DFT results

Crystal, Symmetry, Theory, Remark, Result
IrO4V, Cmmm, PBEsol, without LO-TO splitting, highest optical phonon frequency at Γ 711 cm^-1
InKO8W2, P-3m1, LDA, -, calculated band gap 4.52 eV
Pb3Ge5, Amm2, HSEsol+SOC, -, DOS within ~0.2 eV of EF 0.080 states/eV per atom
AgZrRuRh, F-43m, HSEsol, -, bulk elastic modulus 196 GPa